{"formula": "Ga4Au3Ca", "sg": "P4/mmm", "xc": "r2SCAN+rVV10", "shear modulus [GPa]": 18, "Young's modulus [GPa]": 52}
{"formula": "KMg2HTe2", "sg": "P4/mmm", "xc": "r2SCAN+rVV10", "shear modulus [GPa]": 17, "Young's modulus [GPa]": 43}
{"formula": "CsHfAsS", "sg": "P21/m", "xc": "r²SCAN", "shear modulus [GPa]": 31, "Young's modulus [GPa]": 76}
{"formula": "Rh5TcY2B2", "sg": "I4/mmm", "xc": "r²SCAN", "shear modulus [GPa]": 88, "Young's modulus [GPa]": 229}
{"formula": "Rb3Cr7O12", "sg": "C2/m", "xc": "r²SCAN", "shear modulus [GPa]": 73, "Young's modulus [GPa]": 183}
{"formula": "Ni2Ti3Si", "sg": "Fd-3m", "xc": "GGA-PBEsol", "shear modulus [GPa]": 68, "Young's modulus [GPa]": 180}
{"formula": "La3SbHO2Cl", "sg": "P4/nmm", "xc": "r2SCAN+rVV10", "shear modulus [GPa]": 30, "Young's modulus [GPa]": 79}
{"formula": "V4Ag3S8", "sg": "Cm", "xc": "r²SCAN", "shear modulus [GPa]": 29, "Young's modulus [GPa]": 77}
{"formula": "P4S7", "sg": "P2_1/c", "xc": "r2SCAN+rVV10", "shear modulus [GPa]": 6, "Young's modulus [GPa]": 16}
{"formula": "ZnSiAs2", "sg": "P-42c", "xc": "r²SCAN", "shear modulus [GPa]": 48, "Young's modulus [GPa]": 120}
{"formula": "TeSeO4", "sg": "Pca2_1", "xc": "r2SCAN+rVV10", "shear modulus [GPa]": 21, "Young's modulus [GPa]": 52}
{"formula": "TiWN2", "sg": "Pnma", "xc": "r²SCAN", "shear modulus [GPa]": 231, "Young's modulus [GPa]": 568}